Computed values

oxygen vacancy in amorphous InGaZnO4 (cooling rate 3 K/ps), 3 sites averaged, 2 In and 1 Ga around the O site by HSE06 (remark: a learned potential made the glass; probably too shallow; leaves out levels buried in the valence band; some of its traps are shallow in r2SCAN, and may ionise in a larger cell) → occupied Kohn-Sham defect level with respect to the conduction band edge, charge 0 -1.43 eV